DFT results

[HSE06 on r2SCAN geometries] a-InGaZnO4 at a low density of 5.53 g/cm³, O atom (bonded to 2 Ga and 1 Zn; 2.58 Å from the defect) at interstitial H (charge -1; as H on metal; nearest metals Zn at 1.7 Å, Zn at 1.9 Å, Zn at 2.1 Å, Ga at 2.7 Å and Zn at 2.7 Å) (remark: such values missed their lab check; a learned potential made the glass; usually not the lowest form at this charge): C_Q(¹⁷O) = 5.99 MHz